Simulation summary

crystal, system, method, remark, stable charge with the Fermi level at the VBM of 4H-SiC [e], stable charge with the Fermi level at the CBM of 4H-SiC [e]
O on C's site near the interface of SiO2 on the polar faces of 4H-SiC, "0.5 Å into the 4H-SiC from interface 1, the Si face, (0001), of 4H-SiC against SiO2, at a site bonded to 4 Si", r²SCAN, one site in one model; shallow levels aren't counted; its depth differs with its charge, 2, 0.00